## interstitial Ag near the interface of amorphous Al2O3 on amorphous InGa3Zn2O8, 1.5 Å into the amorphous InGa3Zn2O8 from interface 2, bonded to 4 O at charge +3, bonded to 3 O + 1 Zn at charge +1
r2SCAN meta-GGA results
remark: one site in one model; the glass itself may hold the carrier; includes a wider rearrangement of the stack; the defect moves or rebonds away from this site; not converged with the cell's size
Et − Ev (+3/+2), a-InGa3Zn2O8: 0.13 eV
Et − Ev (+2/+1), a-InGa3Zn2O8: 0.11 eV